DFT results

Formula & Space group & System & Method & Volume [Å³/atom] \\
\hline
LaOH & Fddd & at p = 6 GPa & PBE & 16.5 \\